Calculations on the surface reaction CH₂CCCCH(ads) + O(ads) → CHCCCCH(ads) + OH(ads) on Mo(110) with harmonic transition-state theory on optB88-vdW//rev-vdW-DF2 (remark: the same calculation in rev-vdW-DF2 missed its lab check on barriers) yield a log10 of the forward rate constant in s⁻¹ at 200 °C, per site at unit coverages of -3.2, a log10 of the forward rate constant in s⁻¹ at 300 °C, per site at unit coverages of -0.4, a log10 of the forward rate constant in s⁻¹ at 400 °C, per site at unit coverages of 1.5 and a log10 of the reverse rate constant in s⁻¹ at 300 °C, per site at unit coverages of 6.2.
With harmonic transition-state theory on r²SCAN+rVV10//rev-vdW-DF2, we obtain for CH₂C(CH)O(a) → CHCO(a) + CH₂(a) on the copper (111) surface (remark: the same calculation in rev-vdW-DF2 missed its lab check on barriers) a log₁₀ of the forward rate constant kf (s⁻¹) at 200 °C of 3.2, a log₁₀ of the forward rate constant kf (s⁻¹) at 300 °C of 5.2, a log₁₀ of the forward rate constant kf (s⁻¹) at 400 °C of 6.6 and a log10 of the reverse rate constant in s⁻¹ at 300 °C, per site at unit coverages of 7.1.
Calculations on the reaction SiCH3* + H* → CH4* + Si* on Ru/Si-terminated CsCl-type RuSi(110) with harmonic transition-state theory on optB88-vdW//rev-vdW-DF2 (remark: the same calculation in rev-vdW-DF2 missed its lab check on barriers) yield a log10 of the forward rate constant in s⁻¹ at 200 °C, per site at unit coverages of -13.2, a log10 of the forward rate constant in s⁻¹ at 300 °C, per site at unit coverages of -8.6, a log10 of the forward rate constant in s⁻¹ at 400 °C, per site at unit coverages of -5.4 and a log10 of the reverse rate constant in s⁻¹ at 300 °C, per site at unit coverages of -6.5.
With harmonic transition-state theory on optB88-vdW//rev-vdW-DF2, we obtain for the reaction Ru(C2H5)(CO)* → Ru(C2H5)* + CO* on Ru(0001) (remark: the same calculation in rev-vdW-DF2 missed its lab check on barriers) a log₁₀ of the forward rate constant kf (s⁻¹) at 200 °C of 10.5, a log₁₀ of the forward rate constant kf (s⁻¹) at 300 °C of 11.0, a log₁₀ of the forward rate constant kf (s⁻¹) at 400 °C of 11.4 and a log10 of the reverse rate constant in s⁻¹ at 300 °C, per site at unit coverages of 9.1.
Calculations on the reaction CH2CH* → C2H2* + H* on Si-terminated tetragonal MoSi2(112) with harmonic transition-state theory on r²SCAN+rVV10//rev-vdW-DF2 (remark: the same calculation in rev-vdW-DF2 missed its lab check on barriers; the surface itself rearranges) yield a log₁₀ of the forward rate constant kf (s⁻¹) at 200 °C of -2.0, a log₁₀ of the forward rate constant kf (s⁻¹) at 300 °C of 0.4, a log₁₀ of the forward rate constant kf (s⁻¹) at 400 °C of 2.1 and a log10 of the reverse rate constant in s⁻¹ at 300 °C, per site at unit coverages of -1.0.
With harmonic transition-state theory on rev-vdW-DF2, we obtain for TiNBr₂* → TiNBr* + Br* on N/Ti-terminated TiN(100) (remark: this method missed its lab check on barriers; the saddle has no imaginary mode on a rigid slab) a log₁₀ of the forward rate constant kf (s⁻¹) at 200 °C of -1.4, a log₁₀ of the forward rate constant kf (s⁻¹) at 300 °C of 1.1, a log₁₀ of the forward rate constant kf (s⁻¹) at 400 °C of 2.8 and a log10 of the reverse rate constant in s⁻¹ at 300 °C, per site at unit coverages of 10.1.
Calculations on the reaction CH3CCH* → CH3C* + CH* on Si-terminated Mo3Si(110) with harmonic transition-state theory on optB88-vdW//rev-vdW-DF2 (remark: the same calculation in rev-vdW-DF2 missed its lab check on barriers) yield a log₁₀ of the forward rate constant kf (s⁻¹) at 200 °C of 2.2, a log₁₀ of the forward rate constant kf (s⁻¹) at 300 °C of 4.2, a log₁₀ of the forward rate constant kf (s⁻¹) at 400 °C of 5.6, a log10 of the reverse rate constant in s⁻¹ at 300 °C, per site at unit coverages of 7.4 and a log10 of the reactive sticking coefficient at 300 °C of 0.0.
With harmonic transition-state theory on r²SCAN+rVV10//rev-vdW-DF2, we obtain for the conversion of adsorbed WOCl₄ and adsorbed SiH₃ into adsorbed WOCl₃ and adsorbed SiH₃Cl on Si-terminated tetragonal WSi₂(112) (remark: the same calculation in rev-vdW-DF2 missed its lab check on barriers; further bonds break past the saddle) a log10 of the forward rate constant in s⁻¹ at 200 °C, per site at unit coverages of -0.5, a log10 of the forward rate constant in s⁻¹ at 300 °C, per site at unit coverages of 1.6 and a log10 of the forward rate constant in s⁻¹ at 400 °C, per site at unit coverages of 3.1.
Calculations on the dissociation of adsorbed Ni(NO) into adsorbed Ni and adsorbed NO on the mixed Al/Ni-terminated NiAl(110) surface with harmonic transition-state theory on optB88-vdW//rev-vdW-DF2 (remark: the same calculation in rev-vdW-DF2 missed its lab check on barriers; an earlier saddle may be higher) yield a log₁₀ of the forward rate constant kf (s⁻¹) at 200 °C of 4.4, a log₁₀ of the forward rate constant kf (s⁻¹) at 300 °C of 5.6, a log₁₀ of the forward rate constant kf (s⁻¹) at 400 °C of 6.5 and a log10 of the reverse rate constant in s⁻¹ at 300 °C, per site at unit coverages of 8.2.
With harmonic transition-state theory on rev-vdW-DF2, we obtain for the reaction SiBr3* → SiBr2* + Br* on Si-terminated TaSi2(10-12) (remark: this method missed its lab check on barriers) a log₁₀ of the forward rate constant kf (s⁻¹) at 200 °C of 11.0, a log₁₀ of the forward rate constant kf (s⁻¹) at 300 °C of 11.3, a log₁₀ of the forward rate constant kf (s⁻¹) at 400 °C of 11.5 and a log10 of the reverse rate constant in s⁻¹ at 300 °C, per site at unit coverages of 8.7.
Calculations on CH₃C(CH)CH₃* → CH₃C(C)CH₃* + H* on Ir(111) with harmonic transition-state theory on RPBE//rev-vdW-DF2 yield a log₁₀ of the forward rate constant kf (s⁻¹) at 200 °C of 13.0, a log₁₀ of the forward rate constant kf (s⁻¹) at 300 °C of 13.1, a log₁₀ of the forward rate constant kf (s⁻¹) at 400 °C of 13.1 and a log10 of the reverse rate constant in s⁻¹ at 300 °C, per site at unit coverages of 6.2.
With harmonic transition-state theory on RPBE//rev-vdW-DF2, we obtain for the surface reaction CH₃CHCH(ads) + O(ads) → CH₃CHC(ads) + OH(ads) on Co(0001) a log10 of the forward rate constant in s⁻¹ at 200 °C, per site at unit coverages of 3.5, a log10 of the forward rate constant in s⁻¹ at 300 °C, per site at unit coverages of 5.2, a log10 of the forward rate constant in s⁻¹ at 400 °C, per site at unit coverages of 6.4 and a log10 of the reverse rate constant in s⁻¹ at 300 °C, per site at unit coverages of 4.8.